We ran PBEsol on Si3CGe2 (P3m1) and found that its lattice constant a is 3.641 Å, its lattice constant c is 9.117 Å, its density is 3.832 g/cm³, its mean distance to the nearest neighbour is 2.152 Å, its shortest distance from C to its first shell of neighbours is 1.904 Å and its longest distance from C to its first shell of neighbours is 1.904 Å. When LiZnC12 (lithium zinc carbide) (P6/mmm, no. 191) is calculated with PBE, the lattice constant a is 4.296 Å, the lattice constant c is 11.79 Å, the density is 1.907 g/cm³, the mean distance to the nearest neighbour is 1.700 Å, the shortest distance from C to its first shell of neighbours is 1.432 Å and the longest distance from C to its first shell of neighbours is 1.433 Å.